Calculations on a neutral lead vacancy (next to 2 Se and 4 Te) in triclinic Pb6 S1 Se2 Te3 [P1] (24-atom cell, from the pure elements) with GGA-PBEsol yield a ΔEf of 1.89 eV.
With r²SCAN, we obtain for CuAl2-type AgIn2 (remark: doubtful: the k-mesh, or the interpolation on it, may be too coarse) a cell parameter a of 6.923 Å and a lattice parameter c of 5.609 Å. Experiment gives it a = 6.87, c = 5.6 Å (γ, CuAl2 type (C16)).
Calculations on a neutral O vacancy (site 4 of 4) in MgMn2P2O8F2 [P-1] (30-atom cell) with GGA-PBEsol yield a calculated largest gap near EF of 0.523 eV and a calculated E_gap (HOMO-LUMO) of 0.523 eV.
With r²SCAN, we obtain for the (110) surface of Co4PdAl5 [P4/mmm] (7.9 Å film) a workfunction of 4.89 eV.
Calculations on a substitutional iron impurity at the ruthenium site (7-fold site) in trigonal Co4 Ge2 Ru3 Si2 [P3m1] (1 in 9) with r²SCAN yield a cell parameter a of 3.941 Å, a lattice parameter c of 10.54 Å, an average of the 7 shortest interatomic distances from the doping site of 2.407 Å and a per-atom volume change ΔV/V0 of -0.560 %.
Calculations on rhombohedral As1 B4 P1 Sb2(11-20) [R3m] (7.0 Å film) with HISS (remark: doubtful: it includes the strain energy of another functional's geometry) yield a surface energy per unit area of 1.36 J m⁻².
Calculations on hexagonal As2 Cu1 Y2 [P63/mmc] with PET-MAD-S 1.6 (machine-learned potential) yield a lowest Γ-point phonon frequency excluding acoustic modes (imaginary reported as negative) of 64.99 cm-1.
Calculations on a substitutional germanium impurity at the phosphorus site (next to 2 Al and 2 B) in monoclinic ordered Ga0.5Al1.5BP3 [C2] (1 in 18) with HSE (remark: doubtful: it includes the strain energy of another functional's geometry) yield an energy of substitution of 1.87 eV.
Calculations on tetragonal N1 Ti2 V2 [P4/mmm] with HSE yield a volume per atom of 12.9 Å3/atom.
With PET-OMat-S (machine-learned potential), we obtain for trigonal C3 Mo6 N5 Nb2 [P3m1] a Voigt–Reuss–Hill shear modulus of 194.6 GPa, an isotropic Young's modulus in the Voigt–Reuss–Hill (VRH) scheme of 486.6 GPa, an elastic stiffness constant C11 of 550.4 GPa, an elastic stiffness constant C12 of 199.6 GPa, an elastic stiffness constant C13 of 187.4 GPa and an elastic stiffness constant C33 of 683.2 GPa.
With r²SCAN, we obtain for a neutral silver vacancy (site 4 of 4) in triclinic Ag7 Al1 [P-1] (24-atom cell) a DOS near EF (about ±0.4 eV) of 0.273 states/eV per atom.
With HSE, we obtain for Zn substituting for Cu in Sc3Cu3SiGe2 [P31m] (1 in 9) a DOS near EF (about ±0.4 eV) of 0.172 states/eV per atom.
Calculations on a substitutional chlorine impurity at the sulfur site in cubic chromium disulfide (CrS2) [Pa-3] (12.5% Cl) with HSEsol yield a total spin magnetic moment of the cell of 9.002 Bohr magnetons and a maximum local spin moment of 3.028 Bohr magnetons.
Calculations on orthorhombic Ag2 Al2 Cu1(010) [Imm2] (7.5 Å film) with SCAN+rVV10 yield a workfunction of 4.33 eV.
Calculations on monoclinic Fe1 Mn4 Ni5(100) [C2/m] (11.5 Å film) with HSEsol yield a DOS near EF (about ±0.2 eV) of 0.152 states/eV per atom, a near-EF spin polarization of 76.60 % and a maximum local spin moment of 4.210 Bohr magnetons.
With r2SCAN+SOC, we obtain for monoclinic Hf1 N5 Ti5 [C2/m] a DOS near EF (about ±0.4 eV) of 0.465 states/eV per atom.
With HSE, we obtain for a neutral aluminum vacancy in hexagonal Al2 Pt4 Sc1 Y1 [P-6m2] (32-atom cell, from the pure elements) (remark: doubtful: it includes the strain energy of another functional's geometry) a ΔEf of 3.13 eV.
Calculations on rhombohedral Co1 Ni2 Sr1(11-20) [R-3m] (4.0 Å film) with LDA yield a net spin moment of 0.67 μB per atom.
Calculations on tetragonal As4 Be1 Cd1 Sn2(100) [I-4] (11.6 Å film) with HSE yield an ionization potential (IP) of 5.04 eV.
With r2SCAN+SOC, we obtain for a substitutional cadmium impurity at the silver site in tetragonal Ag1 Pt1 Sr4 [P4/mmm] (1 in 4) a DOS near EF (about ±0.4 eV) of 0.721 states/eV per atom.
Calculations on a substitutional silicon impurity at the aluminum site in rhombohedral Al2 La1 Mg1 Pt4 [R-3m] (1 in 8) with GGA-PBEsol yield a DOS near EF (about ±0.4 eV) of 0.374 states/eV per atom.
Calculations on tetragonal Ag3 Ba2 Ge3 In1 Li1 [P-4m2] with r²SCAN yield a DOS near EF (about ±0.4 eV) of 0.504 states/eV per atom and a mixing energy relative to Ba2LiAg3In4 and Ba2LiAg3Ge4 in the P-4m2 structure of -19.45 meV atom⁻¹.
With PET-OMat-S (machine-learned potential), we obtain for ZnGeSbP [I212121] a Voigt–Reuss–Hill shear modulus of 29.95 GPa, an isotropic Young's modulus in the Voigt–Reuss–Hill (VRH) scheme of 76.00 GPa, a highest zone-center phonon frequency of the computed cell of 313.9 cm-1, a mixing energy relative to ZnGeP2 and ZnGeSb2 in the I-42d structure of 60.41 meV atom⁻¹, a Poisson's ratio from the Hill-averaged bulk and shear moduli of 0.269 and a polycrystalline longitudinal sound velocity of 4.414 km/s.
With r²SCAN, we obtain for tetragonal In2 Ni4 Sr1(101) [I4/mcm] (11.0 Å film) a DOS near EF (about ±0.2 eV) of 0.807 states/eV per atom.